Computed values

## SrPb2SnTe4 (P4/mmm)
DD-RSH-CAM results
computed minimum direct band gap: 0.956 eV

## MgBe2Zn2Se5 (R3m)
PET-OMAD-S (machine-learned potential) results
enthalpy of formation: -0.8 eV per atom